DFT results

TASK gives tetragonal HfZrGe₂O₈ (P4̄2m, #111) a mean electron effective mass of 0.34 electron masses.

LDA gives monoclinic La₄SnPbO₁₀ (P2/m, #10) (+4.5% strain along the [010] axis, no transverse cell relaxation) a mean electron effective mass of 0.33 electron masses.

TASK gives rhombohedral K₅AuAs₂ (R3̄m, #166) (remark: doubtful) a mean electron effective mass of 0.33 electron masses.

HSE06+D3 gives orthorhombic AlGaS₂Se (Cmc2₁, #36) (ε_biax = -1.6% in the (010) plane) a mean electron effective mass of 0.49 electron masses.

r2SCAN predicts that orthorhombic Sc₃AlGaN₅ (Imm2, #44) has a mean electron effective mass of 0.38 electron masses.

HLE16 predicts that PbHfS3 (Pm-3m) (remark: doubtful) has a mean electron effective mass of 0.34 electron masses.

r2SCAN+D3(BJ) predicts that monoclinic Mg₃LuSc₂N₃O₃ (C2/m, #12) has a mean electron effective mass of 0.25 electron masses.

PBEsol gives PbHfO3 (Ima2) a mean electron effective mass of 0.44 electron masses.

PBEsol predicts that tetragonal Li₂AlH₅ (P4/mmm, #123) has a mean electron effective mass of 0.66 electron masses.

r2SCAN gives trigonal Zn₃SSe₂ (P3m1, #156) a mean electron effective mass of 0.15 electron masses.

optB88-vdW gives Al3In2P2Sb3 (Cm) a mean electron effective mass of 0.08 electron masses.

PBEsol gives monoclinic Si₃CO₈ (C2, #5) a mean electron effective mass of 0.60 electron masses.

PBEsol gives monoclinic YSc₂Al₂N₅ (C2/m, #12) (ε_biax = -0.5% in the (001) plane) (remark: doubtful) a mean electron effective mass of 0.35 electron masses.

PBEsol gives K3SF (Pm-3m) a mean electron effective mass of 0.32 electron masses.

LDA+SOC gives cubic Rb₂PdH₆ (Fm3̄m, #225) (ε_biax = +1% in the (001) plane) (remark: doubtful) a mean electron effective mass of 0.68 electron masses.

HSE06 gives orthorhombic MgHg₃Se₃Te (Amm2, #38) a mean electron effective mass of 0.05 electron masses.